Computed values

## aqueous cleavage of the Si-Si bond of SiH(OH)-SiH2 in the ring SiH(OH)(SiH2)3 (a cluster model of amorphous silicon) by HF, microsolvated by 3 extra waters, 1 mol/L etchant, associative route
DLPNO-CCSD(T)/CBS//B3LYP-D4 plus ωB97M-V/SMD solvation results
remark: this method missed its lab check; the change with temperature is unreliable
lg(k/s⁻¹) per bond from Eyring theory at 80 °C and c(etchant) = 1 mol/L: 1.9